DFT results

Compound, Case, Functional, Remark, Result
"adsorbed Rh atoms on the Si-terminated RhSi(011) facet, MnP prototype, axis order b < a < c", surface cell area 1.58 nm², rev-vdW-DF2, lies above a mixture of thinner and denser layers in rev-vdW-DF2, work function for an areal density of 2.5 adsorbates per nm² 4.73 eV; layer-averaged Bader charge of the adsorbates at a surface density of 2.5 nm⁻² -0.50 e; work function for an areal density of 5.1 adsorbates per nm² 4.65 eV; layer-averaged Bader charge of the adsorbates at a surface density of 5.1 nm⁻² -0.53 e
dissociation of adsorbed CH3NH into adsorbed CH3N and H on Ni(111), -, r2SCAN+rVV10//rev-vdW-DF2, not checked against measurements, reaction energy with each species adsorbed separately -0.48 eV
MgO (rock salt), "(111) epilayer with -2% biaxial strain, sp. gr. R-3m, pseudocubic a ≤ b ≤ c", PBEsol, the same calculation in r2SCAN+rVV10 missed its lab check; r2SCAN+rVV10 missed a lab check of how strain shifts anatase's soft mode, frequency of the soft mode polarized along a 421 1/cm; soft-mode frequency (E ∥ b) 421 1/cm; wavenumber of the soft transverse optical phonon polarised along c 421 1/cm; a-axis soft-mode contribution normalized to the a-axis ionic dielectric constant 0.67; soft-mode fraction of the ionic dielectric constant along b 0.67; ratio of the soft-mode dielectric strength to the ionic permittivity along c 0.67
PF* → F* + P* on Ru(0001), -, optB88-vdW//rev-vdW-DF2, not checked against measurements, reaction energy with each species adsorbed separately -0.01 eV
"amorphous multicomponent oxide with In, Ga and Zn cations in a mole ratio of 5:1:6", "Zn atom (neighbours O at 1.96, 1.99 and 2.01 Å; H at 1.75 Å; nearest metal Zn at 3.23 Å; 1.75 Å from the defect) at an O vacancy holding one H (charge +1; as H on metal; the missing O was bonded to 1 In, 1 Ga and 2 Zn; nearest metals Zn at 1.9 Å, In at 2.0 Å, Ga at 2.9 Å, Zn at 3.5 Å and Zn at 3.6 Å)", r2SCAN, such values missed their lab check; a learned potential made the glass; includes a lasting rearrangement of the glass, ⁶⁷Zn quadrupole coupling C_Q (eQV_zz/h) -20.4 MHz; electric field gradient asymmetry parameter 0.69
Cl2 adsorbed on an isolated graphene sheet, "undissociated, 0.77 molecules/nm²", r2SCAN+rVV10, not checked against measurements, "adsorption energy, negative when adsorption is favourable -0.22 eV"
gas-phase dissociative electron attachment e⁻ + SiH(NHMe) → Si(NHMe) + H⁻, -, r2SCAN-D4//ωB97X-D3(BJ), not checked against measurements, thermochemical threshold at 0 K 2.39 eV
otherwise H-covered 4H-SiC(000-1), "reaction SiCl2(g) → SiCl2* (addition to dangling bonds; the Si atom bridges the two sites) at two neighbouring top atoms (bare C and bare C), 0.98 nm² cell", RPBE//r2SCAN+rVV10, not checked against measurements, energy of the product relative to the separated reactants -3.10 eV